First-principles data

transition-state theory on optB88-vdW//r2SCAN+rVV10 run on methylated amorphous SiO2 with 2.8 Si-CH3/nm² and 1.4 OH/nm² (model of SiOCH), reaction O-H* + AsH3 → O-AsH2* + H2, surface cell area 1.45 nm², p = 10 Pa (remark: r2SCAN+rVV10 missed its lab check on sticking probabilities; one patch of a glass that a learned potential made; the slab may have a lower form) finished: Ea(from adsorbed state, 250 °C) in the Arrhenius rate law = 2.40 eV, log10 of the first-order rate constant for reaction of the adsorbed species, in s⁻¹, at 250 °C = -12.2, log10(k_rev/s⁻¹) at 250 °C = -9.1, log10 of the reaction probability at 250 °C = -23.2
r2SCAN run on low-density amorphous structure of InGaZnO4 at 5.24 grams per cubic centimetre, O atom (bonded to 1 In, 1 Ga and 2 Zn; 3.55 Å from the defect) at an O vacancy (charge +2; the missing O was bonded to 1 Ga and 2 Zn; nearest metals Zn at 2.1 Å, Zn at 3.1 Å, Zn at 3.3 Å, Zn at 3.4 Å and In at 3.4 Å) (remark: such values missed their lab check; a learned potential made the glass; includes a lasting rearrangement of the glass) finished: nuclear quadrupole coupling constant C_Q of ¹⁷O = 4.39 MHz, EFG tensor asymmetry = 0.67
CCSD(T)//ωB97X-D3(BJ) run on the gas-phase dissociation MoCl2 → MoCl + Cl (remark: not checked against measurements) finished: BDE(0 K) = 3.92 eV
transition-state theory on optB88-vdW//r2SCAN+rVV10 run on clean Ru(0001), reaction Ru(dmbd)(CO)3 → Ru(dmbd)(CO)3* (between the inhibitors; Ru(dmbd)(CO)3 = tricarbonyl(2,3-dimethylbutadiene)ruthenium) at a full inhibitor layer of (dimethylamino)trimethylsilane (bound by SiMe3(NMe2) → SiC5H14N* + ½ H2; 1.9 per nm²), surface cell area 1.57 nm², p = 10 Pa (remark: not checked against measurements; from a constrained structure, not a true saddle; the inhibitors move aside, over an unknown barrier; the top may be a constrained point on the way into the layer; with estimated vibrations) finished: log10 of the net turnover frequency in s⁻¹ at 150 °C, neglecting competing reactions = -8.9, log10 of the net turnover frequency in s⁻¹ at 250 °C, neglecting competing reactions = -7.7, log10 of the net turnover frequency in s⁻¹ at 350 °C, neglecting competing reactions = -6.8